First-principles data

| Compound | Space group | System | Functional | Result |
|---|---|---|---|---|
| Ca$_4$Al$_6$O$_{12}$(O$_2$) | Fmm2 | (101) slab | r2SCAN | surface energy σ 1.40 J m⁻² |
| Eu$_2$BiO | I4/mcm | - | r2SCAN+rVV10 | ρ 8.40 g/cm³; energy relative to competing phases 5 meV per atom; cohesive energy 4.63 eV/atom; DOS at E$_F$ 0.55 per eV per atom |
| AsTe$_5$ | Cmmm | - | r2SCAN+rVV10 | magnetization M 0.00 μB/atom |
| MgHfSi2Te6 | R3 | - | r2SCAN | shear modulus μ 12 GPa; tensile modulus 30 GPa |